{"formula": "Ir2RhNiAl4", "sg": "P4mm", "xc": "hybrid DFT (HSE06)", "DOS near EF (about ±0.4 eV) [states/eV per atom]": 0.234}
{"formula": "CdHg4Zn3Te8", "sg": "Cmm2", "case": "neutral vacancy on the Zn sublattice (site 1 of 2), periodic cell with 32 atoms", "xc": "DFT (r2SCAN)", "avg. 1NN radial relaxation around the defect (+ outward, − inward) [Å]": -0.137, "max. displacement of host atoms [Å]": 0.163}
{"formula": "D022 TaAl3", "xc": "HSEsol", "DOS near EF (about ±0.4 eV) [states/eV per atom]": 0.124}
{"formula": "LaScPd2", "sg": "P4/mmm", "case": "neutral La-on-Pd antisite, 32-atom cell, from the pure elements", "xc": "optPBE-vdW", "remark": "doubtful: it includes the strain energy of another functional's geometry", "defect formation energy [eV]": 2.84}
{"formula": "Ni2AuGa", "case": "(100)-oriented film, ca. 9 Å thick, in the ordered crystal's own setting", "xc": "DFT (r2SCAN)", "E_vac − EF [eV]": 4.36}
{"formula": "Cd4HgSSe4", "sg": "Imm2", "case": "neutral Se interstitial, relative to the pure elements, supercell of 30 atoms", "xc": "DFT-PBEsol", "defect formation energy [eV]": 1.42}
{"formula": "In5S7 (110) surface", "sg": "C2/m", "case": "7.2 Å thick layer", "xc": "MS-B86bl", "remark": "doubtful: it includes the strain energy of another functional's geometry", "surface energy per unit area [J/m²]": 0.25}
{"formula": "HfZrCN (11-20) surface", "sg": "P3m1", "case": "4.8 Å thick layer", "xc": "HSEsol", "calculated bandgap energy [eV]": 0.00}
{"formula": "Ta5Mo4Pt (110) surface", "sg": "P4/mmm", "case": "4.6 Å thick layer", "xc": "DFT (r2SCAN)", "average nearest-neighbor distance ⟨dNN⟩ [Å]": 2.606, "distance between the top and bottom atomic planes of the slab [Å]": 2.122, "closest atom–atom distance [Å]": 2.568}
{"formula": "RaZnPF", "sg": "P4/nmm", "xc": "HSEsol+SOC", "calculated min. direct gap [eV]": 0.970}
{"formula": "AlB2-type YB2", "case": "P-for-B substitution, site fraction 1/16", "xc": "SevenNet-l3i5 (machine-learned potential)", "energy of substitution [eV]": -1.31}
{"formula": "Mg3CdS4", "sg": "P-43m", "case": "Ga substituting for Cd, 1 in 8", "xc": "r²SCAN+D3(BJ)-ATM", "remark": "doubtful", "total magnetic moment per cell [μ_B]": 1}
{"formula": "TaVGe (010) surface", "sg": "Pnma", "case": "5.1 Å thick layer", "xc": "r²SCAN+D3(BJ)-ATM", "surface energy per unit area [J/m²]": 2.92}
{"formula": "Hf3Ti2C2N3", "sg": "Imm2", "case": "neutral Hf vacancy (site 3 of 3), 50-atom cell, from the pure elements", "xc": "DFT (r2SCAN)", "defect formation energy [eV]": 4.10}
{"formula": "CaIrP (100) surface", "sg": "I41md", "case": "8.3 Å thick layer", "xc": "hybrid DFT (HSE06)", "DOS near EF (about ±0.2 eV) [states/eV per atom]": 0.377}
{"formula": "SrFe2PAs", "sg": "I4mm", "case": "Ga-for-As substitution, site fraction 1/5", "xc": "PET-OMat-S (machine-learned potential)", "energy of substitution [eV]": 1.17}
{"formula": "antifluorite Rb2O (110) surface", "case": "19.0 Å thick layer", "xc": "DFT (LDA)", "ionisation energy [eV]": 1.93}
{"formula": "Mg2Rh5B2Ge", "sg": "P4/mbm", "case": "Ga-for-Ge substitution, site fraction 1/4", "xc": "DFT-PBEsol", "DOS near EF (about ±0.4 eV) [states/eV per atom]": 0.236}
{"formula": "Al8P5Bi3", "sg": "Pm", "xc": "MACE-MPA-0 (machine-learned potential)", "shear modulus (VRH average) [GPa]": 28.36, "E_Hill [GPa]": 75.00, "largest normal-mode wavenumber at the simulation cell's Brillouin-zone center [1/cm]": 413.6, "Poisson's ratio (Voigt–Reuss–Hill average)": 0.322, "polycrystalline longitudinal elastic wave velocity vl [km/s]": 5.046, "speed of sound (shear waves, polycrystal) [km/s]": 2.584}
{"formula": "double perovskite La2MnNiO6 (010) surface", "sg": "P21/c", "case": "5.4 Å thick layer", "xc": "hybrid DFT (HSE06)", "electron affinity χ [eV]": 4.11}
{"formula": "Ti4CP2N", "sg": "P-3m1", "case": "Sb-for-P substitution, site fraction 1/8", "xc": "hybrid DFT (HSE06)", "DOS near EF (about ±0.4 eV) [states/eV per atom]": 0.322}
{"formula": "BaAl2Se2Te2", "sg": "Cccm", "case": "neutral vacancy on the Al sublattice, relative to the pure elements, supercell of 28 atoms", "xc": "BLYP", "remark": "doubtful: it includes the strain energy of another functional's geometry", "defect formation energy [eV]": 3.56}
{"formula": "MgMnAu2 (110) surface", "sg": "P4/mmm", "case": "9.1 Å thick layer", "xc": "DFT-PBEsol", "DOS near EF (about ±0.2 eV) [states/eV per atom]": 0.503, "spin polarization near EF [%]": -22.65, "highest spin magnetic moment among all atomic sites [μ_B]": 4.118}
{"formula": "ScPO3", "sg": "R3m", "xc": "DFT (r2SCAN)", "compression modulus [GPa]": 95}
{"formula": "SrSc2TiO6", "sg": "Pmn21", "case": "neutral H at an interstitial site, periodic cell with 40 atoms", "xc": "GW (G₀W₀@r²SCAN)", "calculated largest eigenvalue gap in the neighborhood of the Fermi level [eV]": 3.258, "calculated energy gap between occupied and unoccupied states [eV]": 1.866}
{"formula": "SnTe2", "sg": "C2/m", "case": "Sb-for-Te substitution, site fraction 1/16", "xc": "rVV10", "DOS near EF (about ±0.4 eV) [states/eV per atom]": 0.632}
{"formula": "Zr6PtIn", "sg": "Pm-3", "case": "neutral vacancy on the In sublattice, periodic cell with 32 atoms", "xc": "DFT-PBEsol", "DOS near EF (about ±0.4 eV) [states/eV per atom]": 1.131}
{"formula": "HgTl2SnI4 (010) surface", "sg": "C2/m", "case": "7.0 Å thick layer", "xc": "hybrid DFT (HSE06)", "calculated min. direct gap [eV]": 2.186}
{"formula": "Tl6SI4", "sg": "P4/mnc", "case": "neutral I vacancy, 44-atom cell, from the pure elements", "xc": "DFT (r2SCAN)", "remark": "doubtful: a missing or small moment may come from starting with too little spin, or none", "defect formation energy [eV]": 3.03}
{"formula": "Mg3La3Cu3As5P", "sg": "P31m", "xc": "DFT-PBEsol", "hole conductivity effective mass (directional harmonic mean) [mₑ]": 0.327, "ΔE_mix vs. P3m1 MgLaCuP2 and P3m1 MgLaCuAs2 [meV per atom]": 4.416}
{"formula": "Ni6AuZn5", "sg": "P2/m", "xc": "r²SCAN+rVV10", "volume per atom [Å³ per atom]": 11.9}
{"formula": "CaFAt", "sg": "P4/nmm", "xc": "DFT (LDA)", "hole conductivity effective mass (directional harmonic mean) [mₑ]": 0.661}